We ran r2SCAN meta-GGA on CuF<sub>2</sub>·2H<sub>2</sub>O (#33) and found that its theoretical density is 3.10 g/cc, its energy relative to the most stable decomposition products is 22 meV atom⁻¹ and its E<sub>coh</sub> is 3.60 eV atom⁻¹. Experimentally, CuF2(H2O)2 (C2/m) has a density of 2.93 g/cm³ (298 K, direct density measurement).
We ran r2SCAN meta-GGA on Cu<sub>5</sub>GaO<sub>4</sub> (#164) (treated as non-magnetic) and found that its theoretical density is 6.39 g/cc and its E<sub>coh</sub> is 4.20 eV atom⁻¹.
When SrLa<sub>3</sub>SbSe<sub>4</sub> (#146) is calculated with r2SCAN meta-GGA, the theoretical density is 5.89 g/cc, the energy relative to the most stable decomposition products is 74 meV atom⁻¹ and the E<sub>coh</sub> is 5.02 eV atom⁻¹.
When GeNbSbO<sub>5</sub> (#63) is calculated with r2SCAN+rVV10, the theoretical density is 5.91 g/cc, the energy relative to the most stable decomposition products is 192 meV atom⁻¹, the E<sub>coh</sub> is 5.45 eV atom⁻¹ and the total DOS at the Fermi energy is 0.16 per eV per atom.